r²SCAN+rVV10 on rev-vdW-DF2 geometries gives an ordered monolayer of the thiol C12H26S (R-SH → RS* + ½ H2, R = dodecyl) on Ni(111) (clean surface) (4.81 molecules per nm², 1 per cell) (remark: not checked against measurements; uncertain by about 0.2 μB) a change in the ferromagnetic slab's spin moment on coating of -0.2 μB per molecule.